PtTe5 (space group P2/m), sheared by +1.12% between the [010] and [100] axes
functional: HSEsol
theoretical electronic band gap: 0.0 eV

rock-salt SrO (space group Fm-3m)
functional: HSE06 hybrid DFT
theoretical electronic band gap: 4.7 eV
experiment: band gap 6.0 eV

In3Ga4P6As (space group R3m)
functional: GFN1-xTB (tight binding)
cell volume per atom: 24 Å3/atom

GeH2 (space group P4_32_12)
functional: rVV10
lowest ω_opt(Γ) (< 0 if imaginary): 39.52 1/cm

YTiZr (space group P3m1), lattice fixed to that of YScZr
functional: SevenNet-l3i5 (machine-learned potential)
lowest ω_opt(Γ) (< 0 if imaginary): 40.07 1/cm

GeSi4C4Sn (space group P3m1)
functional: r2SCAN meta-GGA
K_0: 156 GPa

BaNiO2 (space group Cmcm), sheared by +1.2% between the [001] and [010] axes
functional: HSE06 hybrid DFT
remark: without LO-TO splitting
ω_max(Γ): 611 1/cm

Zr4BN3 (space group Pm-3m)
functional: GGA-PBEsol
cell volume per atom: 12 Å3/atom

Au2CdI4 (space group P-42m)
functional: DFT-LDA
E_f: -0.4 eV atom⁻¹

H5NBr2 (space group Imm2), under an applied pressure of 6 GPa
functional: r2SCAN+D3(BJ)
remark: without LO-TO splitting
ω_max(Γ): 3259 1/cm

BaGa2S2Te2 (space group Cccm)
functional: r2SCAN meta-GGA
remark: doubtful: two programs disagree under PBEsol
mean S–neighbor distance (2 nearest neighbors): 2.308 Å

MgTiSe3 (space group R-3)
functional: MS-PBEl
E_f: -1.1 eV atom⁻¹

RbAuS (space group Cmcm), lattice fixed to that of KAuS
functional: DD-RSH-CAM
theoretical minimum direct band gap: 4.034 eV

Sn2Zn2Se3Te (space group Cm)
functional: PET-OMAD-S (machine-learned potential)
cell volume per atom: 27 Å3/atom

LaCuS2 (space group P3m1)
functional: r2SCAN+D3(BJ)
low-frequency dielectric constant: 15

TaIrPtAl (space group R3m)
functional: AM05
remark: doubtful: it includes the strain energy of another functional's geometry
E_f: -0.6 eV atom⁻¹

HfNb2Si2C5 (space group R3m)
functional: PET-OMat-S (machine-learned potential)
cell volume per atom: 13 Å3/atom

PbNb2O6 (space group C2/m)
functional: AM05
electron effective mass m*: 0.92 m_0

InAl2N3 (space group P-3m1)
functional: HSE12
theoretical minimum direct band gap: 4.641 eV

B5P2AsSb2 (space group C2)
functional: GGA-PBEsol
K_0: 135 GPa

Y2IrSi (space group Amm2), +2% uniaxial strain along [001], other dimensions held
functional: r2SCAN meta-GGA
average nearest-neighbor distance: 2.728 Å
minimum first-shell coordination distance d_min of Ir: 2.476 Å
longest Ir bond length in the first coordination shell: 2.476 Å

ZrPtGe (space group P6_3mc)
functional: LDA+SOC
electronic density of states near the Fermi level (within about 0.2 eV): 0.259 states/eV per atom

sinoite (Si2N2O), under biaxial strain of -1.6% in the (100) plane
functional: r2SCAN+D3(BJ)-ATM
energy difference ΔE with respect to the unstrained lattice: 5.378 meV per atom
average in-plane normal stress (+ tensile, − compressive): -4.586 GPa

Ta2NbC2Si (space group I4mm)
functional: rev-vdW-DF2
electronic density of states near the Fermi level (within about 0.2 eV): 0.249 states/eV per atom